Computed values

DFT-HSE06 run on AlAu5 (P4/mmm, No. 123) (remark: doubtful: it relaxed to a cell whose proportions differ from the given one's by over 8%) finished: DOS near E_F (about ±0.2 eV) = 0.228 states/eV per atom
PBEsol+SOC run on AlNiRu2 (P4/mmm, No. 123) finished: DOS near E_F (about ±0.2 eV) = 0.937 states/eV per atom
DFT-r2SCAN run on Ba2IrScO6 (Fm-3m) finished: DOS near E_F (about ±0.2 eV) = 0.284 states/eV per atom, electron spin polarization in an energy window around E_F = -99.59 %, modulus of rigidity (Hill average) = 91.90 GPa, VRH Young's modulus = 232.2 GPa, elastic stiffness c11 = 299.9 GPa, elastic stiffness c12 = 95.46 GPa
PBEsol+SOC run on CuHfInPt (F-43m, No. 216) finished: DOS near E_F (about ±0.2 eV) = 0.386 states/eV per atom, mean Fermi velocity ⟨v_F⟩ = 4.497 10⁵ m/s